Simulation summary

Zn2AgAu3 [#123] / PET-OMAD-S (machine-learned potential) (remark: doubtful: it relaxed to a cell whose proportions differ from the given one's by over 8%) / volume per atom 15.8 Å³/atom
Be2SbN3 [#36], at 10 gigapascals / r2SCAN+D3(BJ) / calculated lowest direct band-gap energy E_dir 2.499 eV
Fe2Mn3Ni [C2/m] / DFT-PBEsol (remark: not the ground state; doubtful) / lowest zone-centre optic mode frequency (negative when imaginary) 173.2 cm^-1
HgTi2Cl4 [#12] / DFT (LDA) / bulk modulus K 26 GPa
AlPt2Mg [#139] / HISS+SOC / volume per atom 14.6 Å³/atom
CuPdRuNb [#47], at the lattice parameters of NbRuNiCu / DFT (LDA) / D(E) averaged from about 0.2 eV below to about 0.2 eV above EF 0.261 states/eV per atom / mean Fermi speed 4.772 10⁵ m/s
TiSiC2 [#160], -0.5% [0001] uniaxial strain / DFT-r2SCAN / unit-cell edge length a 3.187 Å / c 15.95 Å / calculated density 3.550 g cm⁻³ / mean nearest-neighbour distance 1.927 Å / minimum first-shell distance around C 1.892 Å / longest center-to-vertex distance in the C coordination polyhedron 2.075 Å
SnCu2BeSeS3 [#1] / DFT-r2SCAN / calculated VBM–CBM gap 0.75 eV
InSeS [#14] / r2SCAN+D3(BJ) (remark: doubtful: it includes the strain energy of another functional's geometry) / E_f -0.55 eV per atom
fcc Pd, biaxially strained by +0.75% in the (111) plane / HISS / D(E) averaged from about 0.2 eV below to about 0.2 eV above EF 1.377 states/eV per atom / mean Fermi speed 3.930 10⁵ m/s
AlCo7 [#225], ε = +1.5% along [001], all other strain components zero / DFT-PBEsol / D(E) averaged from about 0.2 eV below to about 0.2 eV above EF 1.329 states/eV per atom / electron spin polarization in an energy window around EF -64.74 % / maximum local spin moment 1.527 μ_B / strain energy 2.070 meV per atom / axial stress under uniaxial loading (tensile positive) 3.940 GPa
RbBTiO4 [F-43m] / DFT-PBEsol / bulk modulus K 126 GPa